First-principles data

Ca5In2Ga2 in Cmce by r2SCAN meta-GGA → lightness in the CIE L*a*b* color space 80, CIELAB a* (+ red, − green) -2, CIE b* -2, chroma (C*$_{ab}$) 3
TaPdAu in Imm2, No. 44 by r2SCAN meta-GGA → bare Drude plasma energy 5.09 eV, smallest eigenvalue of the unscreened plasma frequency tensor 3.16 eV, energy of the lowest plasmon mode 11.81 eV, solar absorptivity of the opaque material 44 %, T$_{lum}$ (film thickness 10 nm) 22 %, hyperbolic spectral bandwidth Δ(ħω) 0.00 eV
Mg$_{5}$Zn$_{6}$Al in Immm, No. 71 by r2SCAN meta-GGA → ε$_{2}$^inter(0.5 eV) 154, ε$_{2}$^inter(0.75 eV) 93, ε$_{2}$^inter(1 eV) 77, ε$_{2}$^inter(1.25 eV) 39, ε$_{2}$^inter(1.5 eV) 24, ε$_{2}$^inter(2 eV) 17
AuAlTe$_{2}$ in P$\bar{1}$, No. 2 by r2SCAN+rVV10 → occupied Te 5p band center relative to the valence band maximum -2.67 eV
Na$_{2}$NiRhO$_{4}$ in P2/m, No. 10 by r2SCAN+U → nickel electric field gradient (V$_{zz}$) 0.94 ×10²¹ V/m², asymmetry parameter of the electric field gradient at Ni 0.61, Ni quadrupolar coupling magnitude 3.66 MHz, highest nuclear quadrupole resonance frequency of nickel 1.94 MHz, rhodium electric field gradient (V$_{zz}$) -6.22 ×10²¹ V/m², asymmetry parameter of the electric field gradient at Rh 0.51
Hf$_{2}$GaSb$_{3}$ in P$\bar{4}$m2, No. 115 by r2SCAN meta-GGA → mean atoms-in-molecules (AIM) basin volume for Hf 15.4 Å3, mean atoms-in-molecules (AIM) basin volume for Ga 18.6 Å3, mean atoms-in-molecules (AIM) basin volume for Sb 27.8 Å3
Hf$_{3}$RhPd$_{2}$Al$_{3}$ in P$\bar{6}$2m, No. 189 by r2SCAN meta-GGA → ρλ along the worst axis 29.3 ×10⁻¹⁶ Ω m²
K$_{4}$La$_{3}$CeTe$_{8}$ in R$\bar{3}$m, No. 166 by r2SCAN+rVV10 → ΔH$_{f}$ -1.73 eV/atom